{"formula": "diamond(111), with one H on each top C atom, after replacing 4.6 H per nm² by F", "case": "reaction H(surface) + 1/2 F2(g) → F(surface) + 1/2 H2(g), 0.88 nm² cell", "xc": "HSE06//r2SCAN+rVV10", "remark": "r2SCAN+rVV10 missed its lab check on metals", "mean reaction energy (from zero up to this coverage) [eV]": -2.03}
{"formula": "Ge(111):Cl (1 ML Cl on the top Ge atoms) after adsorption of 0.8 O per nm²", "case": "reaction O(g) → O(surface), 1.25 nm² cell", "xc": "r2SCAN+rVV10", "remark": "this method missed its lab check on metals; a rebuilt layer, which a real surface needn't reach", "mean reaction energy (from zero up to this coverage) [eV]": -4.41}
{"formula": "(111) surface of CoSi2, terminated by a Si-Co-Si trilayer and initially bare, after adsorbing 3.6 Cl per square nanometre", "case": "reaction HCl(g) → Cl(surface) + 1/2 H2(g), 1.10 nm² cell", "xc": "RPBE//r2SCAN+rVV10", "remark": "not checked against measurements", "mean reaction energy (from zero up to this coverage) [eV]": -0.64}
{"formula": "initially unpassivated, dimerized silicon (100) in the buckled p(2×2) structure, after adsorbing 5.1 iodine atoms per nm²", "case": "reaction HI(g) → I(surface) + 1/2 H2(g), 1.18 nm² cell", "xc": "rev-vdW-DF2//r2SCAN+rVV10", "remark": "r2SCAN+rVV10 missed its lab check on metals", "mean reaction energy (from zero up to this coverage) [eV]": -1.80}
{"formula": "F/GaAs(110) with 8.9 F atoms nm⁻² adsorbed on the originally clean surface", "case": "reaction F(g) → F(surface), 1.35 nm² cell", "xc": "r2SCAN+rVV10", "remark": "this method missed its lab check on metals; a rebuilt layer, which a real surface needn't reach", "mean reaction energy (from zero up to this coverage) [eV]": -4.41}
{"formula": "initially clean β-Si3N4(10-10) with 0.8 N/nm² replaced by Br (3 Br per N)", "case": "reaction N(surface) + 3 HBr(g) → 3 Br(surface) + NH3(g), 1.32 nm² cell", "xc": "HSE06//r2SCAN+rVV10", "remark": "not checked against measurements; a rebuilt layer, which a real surface needn't reach", "mean reaction energy (from zero up to this coverage) [eV]": -6.98}
{"formula": "initially bare Ru(10-10), after adsorbing 2.2 F per nm²", "case": "reaction F(g) → F(surface), 0.92 nm² cell", "xc": "rev-vdW-DF2//r2SCAN+rVV10", "remark": "r2SCAN+rVV10 missed its lab check; not fully relaxed; r2SCAN+rVV10's magnetism here may be an artefact", "mean reaction energy (from zero up to this coverage) [eV]": -4.54}
{"formula": "bare Ta(110) following chlorine adsorption, 13.0 × 10¹⁴ cm⁻² Cl added", "case": "reaction Cl(g) → Cl(surface), 0.92 nm² cell", "xc": "RPBE//r2SCAN+rVV10", "remark": "r2SCAN+rVV10 missed its lab check", "mean reaction energy (from zero up to this coverage) [eV]": -3.28}
{"formula": "fluorinated m-ZrO2(001) (7.5 bridging F nm⁻²) after exchange of 3.7 O nm⁻² for 2 F apiece", "case": "reaction O(surface) + 2 HF(g) → 2 F(surface) + H2O(g), 1.07 nm² cell", "xc": "rev-vdW-DF2//r2SCAN+rVV10", "remark": "not checked against measurements", "mean reaction energy (from zero up to this coverage) [eV]": -1.51, "mean reaction energy (from 2.8 per nm² up to this coverage) [eV]": -1.44}
{"formula": "bare Rh(111) following nitrogen adsorption, 4.0 × 10¹⁴ cm⁻² N added", "case": "reaction NH3(g) → N(surface) + 3/2 H2(g), 0.75 nm² cell", "xc": "rev-vdW-DF2//r2SCAN+rVV10", "remark": "r2SCAN+rVV10 missed its lab check; its electronic state is in doubt; r2SCAN+rVV10's magnetism here may be an artefact", "mean reaction energy (from zero up to this coverage) [eV]": 0.45}
{"formula": "α-quartz SiO2(0001) with a geminal silanol density of 9.7 nm⁻², after 6.3 nm⁻² of surface OH was swapped for Cl", "case": "reaction OH(surface) + HCl(g) → Cl(surface) + H2O(g), 1.44 nm² cell", "xc": "rev-vdW-DF2//r2SCAN+rVV10", "remark": "not checked against measurements; a rebuilt layer, which a real surface needn't reach", "mean reaction energy (from 3.5 per nm² up to this coverage) [eV]": 0.41}
{"formula": "α-Al2O3(1-102) (initially bare) after replacement of 4.1 O/nm² with 2 Cl per O", "case": "reaction O(surface) + 2 HCl(g) → 2 Cl(surface) + H2O(g), 1.22 nm² cell", "xc": "RPBE//r2SCAN+rVV10", "remark": "not checked against measurements; a rebuilt layer, which a real surface needn't reach", "mean reaction energy (from zero up to this coverage) [eV]": -0.80, "mean reaction energy (from 1.6 per nm² up to this coverage) [eV]": -0.61}